formula & space group & method & result \\
\hline
TiGeAs & P4/nmm & r2SCAN meta-GGA & DOS-weighted average of E − EF over occupied As 4s states -10.69 eV; As 4p orbital occupancy per atom 3.6; DOS-weighted average of E − EF over occupied As 4p states -2.86 eV \\
KCuUSe4 & P21/m & r2SCAN+rVV10 & DOS-weighted average of E − EF over occupied U 5f states -0.83 eV; Se 4p orbital occupancy per atom 4.5; DOS-weighted average of E − EF over occupied Se 4p states -2.65 eV \\
TaNb2Te4S2 & P3m1 & r2SCAN+rVV10 & DOS-weighted average of E − EF over occupied Te 5p states -2.67 eV; S 3p orbital occupancy per atom 4.5; DOS-weighted average of E − EF over occupied S 3p states -3.47 eV \\
Y4Bi3P & Cmmm & r2SCAN+rVV10 & DOS-weighted average of E − EF over occupied P 3p states -2.74 eV \\
Ag8BiSe6 & R-3 & r2SCAN meta-GGA & DOS-weighted average of E − EF over occupied Se 4p states -2.38 eV \\
La4GeSb2Se & P2/m & r2SCAN+rVV10 & DOS-weighted average of E − EF over occupied Ge 4p states -0.94 eV; Sb 5s orbital occupancy per atom 1.5; DOS-weighted average of E − EF over occupied Sb 5s states -8.60 eV; Sb 5p orbital occupancy per atom 3.7; DOS-weighted average of E − EF over occupied Sb 5p states -1.78 eV; Se 4p orbital occupancy per atom 4.6 \\
Ba3In4Bi4 & Immm & r2SCAN+rVV10 & DOS-weighted average of E − EF over occupied Bi 6s states -10.72 eV; Bi 6p orbital occupancy per atom 3.9; DOS-weighted average of E − EF over occupied Bi 6p states -2.23 eV \\
Y3Te2S & P-3m1 & r2SCAN+rVV10 & DOS-weighted average of E − EF over occupied S 3p states -5.65 eV \\
TiNbCAs & P-6m2 & r2SCAN meta-GGA & DOS-weighted average of E − EF over occupied As 4s states -11.45 eV; As 4p orbital occupancy per atom 3.6; DOS-weighted average of E − EF over occupied As 4p states -3.55 eV \\
AgNp2I8 & C2/m & r2SCAN+rVV10 & DOS-weighted average of E − EF over occupied I 5p states -2.30 eV \\
Ba2MgAlTe5 & Cmc21 & r2SCAN+rVV10 & DOS-weighted average of E − EF over occupied Te 5p states -1.48 eV \\
K3Ag2PuBr9 & C2/m & r2SCAN+U & DOS-weighted average of E − EF over occupied Pu 5f states -1.77 eV; Br 4p orbital occupancy per atom 5.5; DOS-weighted average of E − EF over occupied Br 4p states -2.25 eV \\
C18H12AuS12 & P-1 & r2SCAN+rVV10 & DOS-weighted average of E − EF over occupied S 3p states -5.05 eV \\
CuMnNbS4 & Imma & r2SCAN meta-GGA & DOS-weighted average of E − EF over occupied S 3p states -3.87 eV \\
Bi3Te2Se2 & C2/m & r2SCAN+rVV10 & DOS-weighted average of E − EF over occupied Te 5p states -3.08 eV; Se 4p orbital occupancy per atom 4.5; DOS-weighted average of E − EF over occupied Se 4p states -3.57 eV \\
SrLa4Te6 & Cmcm & r2SCAN+rVV10 & DOS-weighted average of E − EF over occupied Te 5p states -3.26 eV \\
Ag2ZrTi2S6 & P-31m & r2SCAN meta-GGA & DOS-weighted average of E − EF over occupied S 3p states -4.04 eV \\
Fe4SnAs12 & Im-3 & r2SCAN meta-GGA & DOS-weighted average of E − EF over occupied As 4s states -10.97 eV; As 4p orbital occupancy per atom 3.4; DOS-weighted average of E − EF over occupied As 4p states -3.56 eV \\
Li3PaTi2Te6 & C2/m & r2SCAN+rVV10 & DOS-weighted average of E − EF over occupied Te 5s states -11.60 eV; Te 5p orbital occupancy per atom 4.6; DOS-weighted average of E − EF over occupied Te 5p states -3.25 eV \\
BaLaPdSe3 & Cmcm & r2SCAN+rVV10 & DOS-weighted average of E − EF over occupied Pd 4d states -2.24 eV; Se 4p orbital occupancy per atom 4.8; DOS-weighted average of E − EF over occupied Se 4p states -2.41 eV \\
Ag2AlTeSe4 & P1 & r2SCAN+rVV10 & DOS-weighted average of E − EF over occupied Te 5p states -3.58 eV; Se 4p orbital occupancy per atom 4.6; DOS-weighted average of E − EF over occupied Se 4p states -2.87 eV \\
La3BiTe2 & Cmmm & r2SCAN+rVV10 & DOS-weighted average of E − EF over occupied Bi 6p states -2.47 eV; Te 5s orbital occupancy per atom 1.6; DOS-weighted average of E − EF over occupied Te 5s states -12.22 eV; Te 5p orbital occupancy per atom 4.4; DOS-weighted average of E − EF over occupied Te 5p states -3.98 eV \\
HoPdAs & Pnma & r2SCAN meta-GGA & DOS-weighted average of E − EF over occupied As 4p states -3.97 eV \\
HfTiSnC & P-3m1 & r2SCAN meta-GGA & DOS-weighted average of E − EF over occupied Sn 5p states -3.46 eV; C 2p orbital occupancy per atom 3.3; DOS-weighted average of E − EF over occupied C 2p states -3.77 eV \\
Sc4CuC2Bi & P-6m2 & r2SCAN meta-GGA & DOS-weighted average of E − EF over occupied Bi 6s states -11.42 eV; Bi 6p orbital occupancy per atom 3.6; DOS-weighted average of E − EF over occupied Bi 6p states -3.20 eV \\
EuCu4P3 & P4/mmm & r2SCAN meta-GGA & DOS-weighted average of E − EF over occupied P 3p states -4.62 eV \\
AgTe2S4 & C2/m & r2SCAN+rVV10 & DOS-weighted average of E − EF over occupied S 3p states -3.21 eV \\
Ba3CaY3Te8 & R-3m & r2SCAN+rVV10 & DOS-weighted average of E − EF over occupied Te 5p states -3.27 eV \\
Ba2GaBiP & P21/m & r2SCAN+rVV10 & DOS-weighted average of E − EF over occupied Bi 6s states -11.08 eV; Bi 6p orbital occupancy per atom 4.0; DOS-weighted average of E − EF over occupied Bi 6p states -2.38 eV; P 3p orbital occupancy per atom 4.5; DOS-weighted average of E − EF over occupied P 3p states -2.26 eV \\
ordered LaSe0.5S0.5 & P4/mmm & r2SCAN+rVV10 & DOS-weighted average of E − EF over occupied S 3p states -4.56 eV \\
TiSnS4 & P2/m & r2SCAN+rVV10 & DOS-weighted average of E − EF over occupied S 3p states -2.46 eV \\
Y4Nb2Sn3C3 & C2/c & r2SCAN meta-GGA & DOS-weighted average of E − EF over occupied Sn 5p states -2.61 eV; C 2p orbital occupancy per atom 3.2; DOS-weighted average of E − EF over occupied C 2p states -2.97 eV \\